amorphous In-Ga-Zn oxide (In:Ga:Zn = 2:1:3), In atom (bonded to 6 O; 3.69 Å from the defect) at interstitial H (charge +1; as a hydroxyl; nearest metals Zn at 2.4 Å, In at 2.5 Å, Zn at 2.7 Å, In at 2.7 Å and Ga at 3.0 Å) by HSE06 on r2SCAN geometries (remark: such values missed their lab check, which had only other elements; a learned potential made the glass; includes a lasting rearrangement of the glass) → QCC C_Q for In-115 222 MHz